Simulation summary

Within r2SCAN meta-GGA, orthorhombic Sc2NiPt3 in Cmmm, no. 65 is found to have an elastic constant (C44) of 75.3 GPa, an elastic constant (C55) of 97.1 GPa and an elastic constant (C66) of 102 GPa.

Within r2SCAN meta-GGA, Sc2CrZrS6 in R3 is found to have an elastic constant (C11) of 122 GPa, an elastic constant (C12) of 66.1 GPa, an elastic constant (C13) of 59.0 GPa, an elastic constant (C33) of 134 GPa, an elastic constant (C44) of 29.1 GPa and an elastic constant (C14) of 0.9 GPa.

VCo5Ga4 in P4/mmm was studied in r2SCAN meta-GGA, where its elastic constant (C11) equals 263 GPa, its elastic constant (C12) equals 141 GPa, its elastic constant (C13) equals 152 GPa, its elastic constant (C33) equals 250 GPa, its elastic constant (C44) equals 122 GPa and its elastic constant (C66) equals 123 GPa.

Within r²SCAN+rVV10, tetragonal MgHg2CdSe4 in I-42m, no. 121 is found to have an elastic constant (C11) of 63.4 GPa, an elastic constant (C12) of 48.0 GPa, an elastic constant (C13) of 47.2 GPa, an elastic constant (C33) of 61.0 GPa, an elastic constant (C44) of 20.6 GPa and an elastic constant (C66) of 21.3 GPa.

orthorhombic Ba3GeS5 in Pnma, no. 62 was studied in r²SCAN+rVV10, where its elastic constant (C11) equals 70.7 GPa, its elastic constant (C12) equals 27.8 GPa, its elastic constant (C13) equals 23.8 GPa, its elastic constant (C22) equals 97.9 GPa, its elastic constant (C23) equals 33.2 GPa and its elastic constant (C33) equals 68.0 GPa.

Within r2SCAN meta-GGA, orthorhombic La3Mg3Ga8 in Immm, no. 71 is found to have an elastic constant (C11) of 129 GPa, an elastic constant (C12) of 51.4 GPa, an elastic constant (C13) of 40.5 GPa, an elastic constant (C22) of 94.4 GPa, an elastic constant (C23) of 45.6 GPa and an elastic constant (C33) of 96.6 GPa.

Within r2SCAN meta-GGA, orthorhombic Y3CrB7 in Cmcm, no. 63 is found to have an elastic constant (C11) of 343 GPa, an elastic constant (C12) of 77.6 GPa, an elastic constant (C13) of 63.1 GPa, an elastic constant (C22) of 325 GPa, an elastic constant (C23) of 79.6 GPa and an elastic constant (C33) of 383 GPa.

Within r2SCAN meta-GGA, monoclinic BiCo2GaS6 in P2_1/m, no. 11 is found to have an elastic constant (C46) of -3.3 GPa.